First-principles data

Q: What does PET-OMAD-S (machine-learned potential) give for a neutral vacant gallium site (Va_Ga) in Mg2Ir2Ga (P4/mbm, #127) (supercell size: 40 atoms, reference: pure elements)?
A: The ΔE_f is 3.3 eV.

Task: estimate the HSE06 hybrid DFT result for Cs2TlSb (P21/m, #11).
Answer: formation energy from the elements -0.4 eV per atom

Task: estimate the DFT (PBEsol) result for Cs2Rb2K4Pd3PtTe8 (P1).
Answer: hole effective mass (harmonic mean over directions) 0.534 m_0 and energy relative to the composition-weighted average of CsRbK2Pt2Te4 and CsRbK2Pd2Te4 in their C2 forms 0.761 meV/atom

Task: estimate the MS-B86bl result for a neutral vacant barium site (Va_Ba) (13-fold site) in Ba3SnO (Imma, #74) (supercell size: 30 atoms, reference: pure elements) (remark: doubtful: it includes the strain energy of another functional's geometry).
Answer: ΔE_f 1.6 eV

Task: estimate the r2SCAN meta-GGA result for ScPtGa (Pnma).
Answer: DOS within ~0.4 eV of E_F 0.489 states/eV per atom

Task: estimate the DFT (PBEsol) result for La3Al5SnO14 (P321, #150).
Answer: average electron effective mass 0.50 m_0

Q: What does r2SCAN+rVV10 give for substitutional vanadium on the titanium site in a sheet of HfTi2Te6 (1/8 substitution)?
A: The vacuum work function is 5.2 eV.

Q: What does SCAN+rVV10 give for orthorhombic perovskite YGaO3?
A: The computed width of the largest electronic gap close to E_F is 4.702 eV and the computed E_LUMO − E_HOMO is 4.702 eV.

Q: What does DFT (PBEsol) give for substitutional yttrium on the indium site (Y_In) in wolframite InTaO4 (1/4 substitution)?
A: The energy of substitution is -5.3 eV.

Task: estimate the HSE06 hybrid DFT result for the (110) surface of Ca2Nb2O7 (C2/m) (16.4 Å film).
Answer: computed lowest direct bandgap 5.453 eV

Q: What does HISS give for substitutional arsenic on the oxygen site (As_O) in delafossite CuAlO2 (R-3m, #166) (1/14 substitution)?
A: The net spin magnetisation per cell is 1 μ_B.

Task: estimate the MACE-MPA-0 (machine-learned potential) result for a neutral argon interstitial (Ar_i) in NbVI6 (P-31m, #162) (supercell size: 24 atoms, reference: pure elements) (remark: doubtful: it includes the strain energy of another functional's geometry).
Answer: ΔE_f 1.1 eV

Q: What does HSEsol give for KScRu2O6 (Imm2, #44)?
A: The maximum local spin moment is 1.195 μ_B.

Task: estimate the HSE06 hybrid DFT result for ZrPdIn5 (P4/mmm, #123).
Answer: formation energy from the elements -0.4 eV per atom

Q: What does DFT (PBEsol) give for the (11-20) surface plane of Zr3NbAl2C2 (P3m1, #156) (thickness t = 8.1 Å)?
A: The vacuum work function is 3.1 eV.

Task: estimate the r2SCAN meta-GGA result for a neutral Mg-on-In antisite (site 1 of 3) in Mg4AgIn5 (P4/mmm) (40-atom cell, from the pure elements).
Answer: ΔE_f 0.2 eV

Q: What does r2SCAN+SOC give for the (010) surface plane of Ti2Nb3N5 (C2/m, #12) (thickness t = 8.6 Å)?
A: The vacuum work function is 2.8 eV.

Q: What does r2SCAN+SOC give for V7Ru (I4/mmm, #139)?
A: The DOS within ~0.2 eV of E_F is 1.094 states/eV per atom.

Q: What does r2SCAN+SOC give for the (110) surface plane of Y4NbN5 (I4, #79) (thickness t = 5.3 Å)?
A: The vacuum work function is 2.5 eV.

Q: What does DFT (PBEsol) give for the (001) surface plane of MnSe2O5 (C2/c, #15) (thickness t = 7.6 Å)?
A: The ionisation energy is 4.4 eV.

Task: estimate the TASK result for a neutral K vacancy (6-fold site) in K2AuAsS4 (P21/m) (32-atom cell).
Answer: computed width of the largest electronic gap close to E_F 1.794 eV and computed E_LUMO − E_HOMO 0.000 eV

Task: estimate the DFT (PBEsol) result for a neutral vacant nitrogen site (Va_N) (next to 3 Al and 1 Sc) in Sc2Al3N5 (Imm2, #44) (supercell size: 50 atoms, reference: pure elements).
Answer: ΔE_f 4.4 eV

Q: What does DFT-LDA give for substitutional iron on the rhodium site (Fe_Rh) in V6RhGa (Pm-3, #200) (1/4 substitution)?
A: The DOS within ~0.4 eV of E_F is 1.099 states/eV per atom.

Task: estimate the rev-vdW-DF2 result for NbWTe4 (Cm, #8).
Answer: DOS within ~0.2 eV of E_F 0.548 states/eV per atom

Task: estimate the DFT (PBEsol) result for a neutral Ti-on-Ga antisite in Ti2GaC (R-3m) (28-atom cell).
Answer: DOS within ~0.4 eV of E_F 0.569 states/eV per atom

Q: What does DFT-LDA give for AlB2-type CrB2?
A: The magnetic moment per atom is 0.3 μB/atom.

Q: What does r2SCAN+D3(BJ) give for a neutral Ga vacancy (site 3 of 4) in InGa4NAs4 (Cm) (30-atom cell, from the pure elements)?
A: The ΔE_f is 3.6 eV.

Task: estimate the r2SCAN+SOC result for substitutional nitrogen on the carbon site (N_C) in HfTa2AlC2 (P63/mmc, #194) (1/16 substitution) (remark: doubtful: it includes the strain energy of another functional's geometry).
Answer: energy of substitution -1.2 eV

Task: estimate the HSE06 hybrid DFT result for the (100) surface plane of YTaN2O (Pnma, #62) (thickness t = 5.7 Å).
Answer: ionisation energy 5.3 eV

Q: What does HSE06 hybrid DFT give for a neutral vacant palladium site (Va_Pd) in Ca4PdAu2Ag (R-3m, #166) (supercell size: 32 atoms, reference: pure elements) (remark: doubtful: it includes the strain energy of another functional's geometry)?
A: The ΔE_f is 1.5 eV.

Task: estimate the DFT (PBEsol) result for CaMgZnGe2 (F222).
Answer: DOS within ~0.4 eV of E_F 0.339 states/eV per atom

Task: estimate the DFT-LDA result for a neutral S vacancy (site 1 of 6) in Cd4HgZnS6 (P3m1) (36-atom cell, from the pure elements) (remark: doubtful: it includes the strain energy of another functional's geometry).
Answer: ΔE_f 3.3 eV